Task: estimate the rev-vdW-DF2 result for Ni.
Answer: net spin moment 0.59 Bohr magnetons per atom
In the lab, Ni (Fm-3m) shows a saturation moment per atom of 0.606 μB (fcc, 0 K).

Q: What does PET-OMAD-S (machine-learned potential) give for monoclinic PbSeO<sub>3</sub>(001) surface in P2<sub>1</sub>/m (12.8 Å film)?
A: The specific surface energy is 0.16 J/m².